DFT results

- aqueous cleavage of the Si-O bond of Si(C3H7)(OH)2-OSiH3 (a cluster model of a low-k film or a silane's monolayer) by F⁻, 1 M etchant, 3 more waters treated explicitly, associative channel: PBE0-D3(BJ)/SMD//B3LYP-D4 (remark: this method missed its lab check) G(reactant complex) − G(separated reactants) at 25 °C 20.2 kJ mol⁻¹, Gibbs free energy of the first transition state (Si-F bond formation) relative to the separated reactants at 25 °C 66.1 kJ mol⁻¹, ΔG(INT) vs. separated reactants (adduct, 25 °C) 52.2 kJ mol⁻¹, Gibbs free energy change ΔG on going from the separated reactants to the second TS (Si–O scission) at 25 °C 70.7 kJ mol⁻¹, free energy of the product complex with respect to the isolated reactants at 25 °C 30.1 kJ mol⁻¹
- polar orthorhombic (Pca21) Hf0.5Zr0.5O2 with La on 6.25% of the cation sites and compensating vacancies on 1.56% of the O sites, (001) film at -1% biaxial strain, one quasi-random Hf15Zr15La2O63 cell: r2SCAN+rVV10 average QTAIM atomic charge of La 2.13 e, average QTAIM atomic charge of Hf 2.72 e, average QTAIM atomic charge of Zr 2.68 e, average QTAIM atomic charge of O -1.35 e
- a-Al2O3 on a-InGa3Zn2O8, model's only O atom bonded to two Al, one In and one Zn in the amorphous Al2O3 in a stack: PBEsol on HSE06 geometries (remark: atoms' shifts narrowly missed their lab check; one small model of the interface; includes this model's interface dipole) initial-state O 1s core-level shift relative to the mean line inside amorphous InGa3Zn2O8 -0.59 eV
- gaseous MoCl3⁺, triplet, cation of: molybdenum trichloride: ωB97X-D3(BJ) q_Hirshfeld(Mo) 0.84 e, lowest Cl Hirshfeld atomic charge 0.02 e, max. Hirshfeld charge on one Cl atom 0.07 e, Hirshfeld spin population ρ_spin(Mo) 1.80, lowest Hirshfeld spin population (Nα − Nβ) on one Cl atom 0.03, highest Cl Hirshfeld spin population 0.16
- wurtzite AlN with Be on 16.7% of the cation sites and Sn on 16.7% of the cation sites, stress-free, one quasi-random Al32Be8Sn8N48 cell: r2SCAN+rVV10 density 4.158 g/cc, effective polar phonon frequency perpendicular to c 592 1/cm, effective polar phonon frequency parallel to c 551 1/cm
- a-Al2O3 on a-SiO2, Al atom (bonded to 4 O at 1.77 to 1.98 Å and 1 Si at 2.58 Å; 1.5 Å from the defect's centre; 0.2 Å into the amorphous Al2O3 from the interface) at an O vacancy (charge 0; 0.5 Å into the amorphous SiO2 from the interface) in a stack: HSE06 ΔSCF (remark: atoms' shifts narrowly missed their lab check; one small model of the interface; the frozen core made Al's shifts 12% off in test molecules) Al 2p binding energy shift relative to the average inside the defect-free amorphous Al2O3 -0.29 eV
- W at the Ir/TiN coincidence phase boundary with (111) planes facing each other and Ti-terminated TiN, 1 solute per 1.02 nm², 16:13 surface unit cell match, twist angle 13.9°, TiN strain 0.8% and 0.8%: r2SCAN (remark: not checked against measurements; an idealized interface, with no sites tried inside the TiN) lowest segregation energy, referenced to a substitutional site in bulk Ir (negative values favour segregation) 0.24 eV
- surface-bound SiHCl3 on silicon-terminated CoSi2(111): detailed balance with unit sticking on rev-vdW-DF2 (remark: this method missed its lab check on binding energies) log10 of the desorption rate constant in s⁻¹ at 200 °C 12.4, log10 of the desorption rate constant in s⁻¹ at 300 °C 12.9, log10 of the desorption rate constant in s⁻¹ at 400 °C 13.2
- BAs (F-43m), under (111)[-1-12] shear, all other stress components relaxed: RPBE shear stress (true) at 21% applied shear strain 24.5 GPa, shear stress (true) at 24.5% applied shear strain 26.2 GPa, shear stress (true) at 28% applied shear strain 25.5 GPa
- the reaction SiC* → C* + Si* on Si-terminated tetragonal WSi2(112): RPBE//rev-vdW-DF2 (remark: not checked against measurements; the surface itself rearranges) reaction energy at infinite separation of the adsorbed species 0.68 eV
- gas-phase reaction SeH(vinyl) → SeH2 + C2H2: PBE0-D3(BJ) (remark: not checked against measurements) one-step enthalpic barrier at 298 K 327.9 kJ mol⁻¹, entropy change from reactants to transition state at 298 K and 1 bar, one step 21 J/(mol K)
- gas-phase dissociative electron attachment e⁻ + tmeda → CH2NMe2⁻ + CH2NMe2, parent molecule: tetramethylethylenediamine: r2SCAN-D4//ωB97X-D3(BJ) (remark: not checked against measurements) thermochemical threshold Eth(0 K) 3.06 eV
- gaseous P(iBu)3: PBE0-D3(BJ) P-L bond length (L bound through C) 1.849 Å, intrinsic atomic orbital partial charge on the central phosphorus 0.52 e, QTAIM charge on the central P 1.49 e
- the reaction Ni(acac)* + O* → Ni* + CH3C(O)2CHC(CH3)O* on Ni(111), acac: acetylacetonate: harmonic transition-state theory on rev-vdW-DF2 (remark: this method missed its lab check on barriers; only an estimate, as no saddle converged) log10 of the forward rate constant in site⁻¹ s⁻¹ at 200 °C and unit coverages -6.8, log10 of the forward rate constant in site⁻¹ s⁻¹ at 300 °C and unit coverages -3.6, log10 of the forward rate constant in site⁻¹ s⁻¹ at 400 °C and unit coverages -1.3, log10 of the reverse rate coefficient in s⁻¹ per surface site at 300 °C, for unit coverages of the reacting species 10.1
- initially bare monoclinic HfO2 (-111) surface at a HF coverage of 5.3 nm⁻², surface area of 1.31 nm² per cell: r2SCAN+rVV10 (remark: a rebuilt layer, which a real surface needn't reach; from a provisional projection) average F–Hf ICOHP of added F bonded to 1 Hf -5.79 eV, mean F-Hf bond order (ICOBI) for added F bonded to 1 Hf 0.64
- Ti_Al in RuAl(110) (Al/Ru-terminated, site depth 4.2 Å): r2SCAN+rVV10 on rescaled rev-vdW-DF2 geometries (remark: the same calculation in rev-vdW-DF2 missed its lab check on pure metals; the slab may have a lower magnetic state) substitution energy of Ti for Al relative to bulk Ti and bulk Al -0.67 eV
- aqueous species RuF6²⁻, octahedral coordination, spin triplet: ωB97M-V/SMD//B3LYP-D4 with no outer waters minimum ruthenium–fluorine Wiberg bond index 0.46, largest Wiberg index of any bond between ruthenium and fluorine 0.56
- one Co atom on free-standing pristine hexagonal bilayer SiO2, where it lands: r2SCAN+rVV10 (remark: this method missed its lab check) out-of-plane distance from the centre plane of the sheet 0.68 Å
- gaseous TaH5, name: tantalum pentahydride: ωB97M-V//ωB97X-D3(BJ) tantalum 5d content of the orbital containing the added electron in the relaxed negative ion 99 %, rms radius of the anion orbital holding the extra electron after geometry relaxation 1.4 Å
- amorphous SiOₓ with x = 1.5 (modelled as Si44O66), reaction Si-Si + NH3 → Si-NH2 + H-Si of one molecule with one Si-Si bond, at one 2.42 Å bond picked for a low transition state, with the attacked Si bonded to 2 O and 2 Si, and the leaving Si to 2 O and 2 Si at angles of 101°, 105° and 125° to the bond: rev-vdW-DF2 on r2SCAN+rVV10 geometries (remark: barely checked against measurements; the glass is a bond-switching model; other bonds change too; probably about 0.2 eV too low, to judge by coupled cluster on molecules; includes the molecule's move from another atom, where it may react more easily; the search may have missed a lower form) reaction barrier measured from the molecule's most stable state beside the bond 1.92 eV
- gaseous RuH2F2, name: difluorodihydridoruthenium: PBE0-D3(BJ)//ωB97X-D3(BJ) (remark: not checked against measurements) vertical ionisation energy (VIE) 10.77 eV, adiabatic ionisation energy to the rearranged cation 9.06 eV, EA (vertical) 1.38 eV, adiabatic electron affinity (EA_a) 1.86 eV, negative-ion vertical detachment energy 2.38 eV
- surface-bound MoI3 on silicon-terminated Mo5Si3(110): optB88-vdW//rev-vdW-DF2 (remark: the same calculation in rev-vdW-DF2 missed its lab check) Ead (negative = bound) -5.68 eV, energy of formation from Mo(s), HI(g) and H2(g) -5.09 eV
- the reaction TiCl4(g) + 13 AlH(CH3)2(g) → Al3Ti(s) + 6 Al(CH3)3(g) + 4 Al(CH3)2Cl(g) + 13/2 H2(g): r2SCAN+rVV10//rev-vdW-DF2 (remark: this method missed its lab check, putting depositions too far uphill) reaction energy without zero-point or thermal corrections -8.19 eV, free energy change of the reaction at 200 °C, 1 bar of each gas -8.17 eV, free energy change of the reaction at 300 °C, 1 bar of each gas -8.23 eV, free energy change of the reaction at 400 °C, 1 bar of each gas -8.29 eV
- interstitial atom of O sitting inside the free-standing BiOCl monolayer: HSE06 (remark: the same atoms are lower as another defect; not checked against measurements) binding energy of the free neutral atom to the sheet (positive if bound) 0.45 eV